PET-OMAD-S (machine-learned potential) run on hexagonal Ba2Zn3Si (P-6m2) finished: G_VRH = 23.48 GPa, Young's modulus (Voigt–Reuss–Hill average) = 58.59 GPa, second-order elastic constant C11 = 84.31 GPa, second-order elastic constant C12 = 16.63 GPa, second-order elastic constant C13 = 24.17 GPa, second-order elastic constant C33 = 54.55 GPa
PET-OMat-S (machine-learned potential) run on tetragonal MoIr2Cu (P4/mmm) (remark: without LO-TO splitting) finished: highest optical phonon frequency at Γ = 234 1/cm
optPBE-vdW run on monoclinic Pt4Ag (C2/m) finished: calculated energy gap = 0.0 eV
DFT (r2SCAN) run on CaAgPO4 (I-4) (remark: without LO-TO splitting) finished: highest optical phonon frequency at Γ = 1009 1/cm
DFT (PBEsol) run on monoclinic La4N2S3 (C2/c), +1.5% axial strain in the [010] direction finished: energy relative to the unstrained structure = 1.779 meV atom⁻¹, uniaxial stress (tension positive) = 1.644 GPa
hybrid DFT (HSE06) run on tetragonal rutile tin dioxide, +0.8% axial strain in the [110] direction finished: strain averaged over the two transverse directions = -0.103 %
r2SCAN+D3(BJ) run on monoclinic ordered AuGaSe1.5S0.5 (Pm) finished: electron effective mass m* = 0.28 m0
G0W0+BSE run on orthorhombic Tl3VO4 (thallium(I) orthovanadate) (Imm2) finished: lowest direct exciton binding energy = 0.472 eV, EX (lowest bright state) = 3.352 eV, RI at 589 nm (incl. excitons) = 2.515
MACE-MPA-0 (machine-learned potential) run on orthorhombic SrSiN2 (Cmce) (remark: without LO-TO splitting) finished: highest optical phonon frequency at Γ = 1002 1/cm
LC-ωPBE run on tetragonal ordered Mg0.5Cd0.25Zn0.25Se (I-42m), in the unit cell of Mg2CdZnS4 finished: calculated lowest direct band-gap energy E_dir = 7.990 eV
DFT (r2SCAN) run on K2NiF4-type dicalcium silicate (I4/mmm), +3% biaxial strain in (100), no Poisson relaxation finished: calculated lowest direct band-gap energy E_dir = 5.575 eV
MACE-MPA-0 (machine-learned potential) run on Be2CdZn2S5 (R3m), +3% biaxial strain in the (11-20) plane finished: volume = 20 Å3/atom
DFT (r2SCAN) run on MoP2 (Cmc21), +2% biaxial strain in the (100) plane, other dimensions held finished: electronic DOS in a window of about ±0.2 eV centered on the Fermi energy = 0.158 states/eV per atom, energy relative to the unstrained structure = 16.24 meV atom⁻¹, average in-plane stress (tensile positive) = 8.372 GPa
DFT (PBEsol) run on tetragonal Mg6CuGa (I4/mmm) finished: ΔEf = 0.0 eV atom⁻¹
DFT (r2SCAN) run on tetragonal SrIn4 (I4/mmm) finished: D_calc = 6.222 g cm⁻³, mean distance to the closest neighbouring atom = 3.041 Å, a = 4.908 Å, unit-cell edge length c = 12.12 Å, average nearest-neighbor distance at the 16-coordinate Sr site = 3.819 Å
DFT (PBEsol) run on orthorhombic AgCu2PS4 (Pmn2_1), +1.6% axial strain in the [010] direction finished: calculated lowest direct band-gap energy E_dir = 1.190 eV